wurtzite aluminum nitride, Mn_Al center, charge +1, spin 3/2, about Cs symmetry, nucleus: Al with 4 N at 1.87 to 1.95 Å, 3.08 Å from the atom with the most spin
functional: PBEsol on HSE06 geometries
²⁷Al CQ: 7.26 MHz
N↑ − N↓ in the atom's Voronoi cell: 0.006 electrons